Calculated properties

1. TaNb3P3N (Cm): r2SCAN meta-GGA mean separation ⟨d⟩ between phosphorus and its 6 closest neighbors 2.514 Å, mean separation ⟨d⟩ between nitrogen and its 6 closest neighbors 2.345 Å
2. beryllium selenide (BeSe) (P4/nmm), +1% strain applied along the [100] axis: GFN1-xTB (tight binding) E_strain 0.609 meV/atom, applied uniaxial stress (σ > 0 for tension) 1.026 GPa
3. intermetallic YRuCu (Imma), +2% biaxial strain parallel to (001), zero out-of-plane strain: PET-OMat-S (machine-learned potential) (remark: without LO-TO splitting) highest phonon wavenumber at q = 0 (without LO–TO splitting) 221 cm^-1
4. Ga3AlP3As (Amm2): DFT (PBEsol) minimum optical phonon frequency ω_min at the Γ point (imaginary modes negative) 71.09 cm^-1, mean phonon thermal conductivity κph at a temperature of 300 K 40.36 W/m·K, average κL at room temperature (isotopically pure) 41.58 W/m·K